## Na2Sr4CuZn3AlSi5 [R3m]
r²SCAN+rVV10 results
magnetic moment: 0.00 μB/atom

## Cs3W2Si2N8 [I-42d]
r2SCAN results
formation energy from the elements: -0.80 eV atom⁻¹

## Sc15VRu8OsPt7 [Cm], (001) surface
r2SCAN results
surface energy γ: 1.87 J/m²

## LaSb3S6 [P21/m]
r²SCAN+rVV10 results
bulk elastic modulus: 33 GPa

## W2TeSe3 [P63/mmc]
the study of doping limits (r²SCAN+rVV10, against HSE06's band edges) results
n-type Fermi-level limit below E_C: -0.33 eV

## (1 1 4)-oriented LiMg4Zn2AlO8 surface [I4/mmm]
r²SCAN+rVV10 results
surface energy γ: 1.79 J/m²

## AgPt2Se3 [P-3m1]
G₀W₀@r²SCAN (with r²SCAN's spin-orbit coupling added) results
calculated minimum direct band gap (G0W0+SOC): 0.36 eV
calculated G₀W₀+SOC gap difference E_g(direct) − E_g(fundamental): 0.15 eV

## (0 0 1)-oriented ZnSi3C2N2 surface [P-4m2]
r2SCAN results
surface energy γ: 2.46 J/m²